mBJ gives SrRa3Se4 (Cmmm, No. 65) a calculated direct band gap of 3.142 eV. PET-MAD-S 1.6+D3(BJ) (machine-learned potential) predicts that InGa4BAs6 (P3m1) has a C44 of 37.03 GPa, a Poisson's ratio (Voigt–Reuss–Hill average) of 0.255, a Vickers hardness predicted by an empirical model of 6.250 GPa, a v_L (polycrystal) of 4.816 km s⁻¹, a polycrystalline transverse sound velocity of 2.762 km s⁻¹ and a Debye temperature derived from elastic moduli of 327.1 K.